Calculated properties

compound, symmetry, theory, magnetization M [μB per atom]
ZrVI₆, P3̄1m, r2SCAN+U+rVV10, 0.0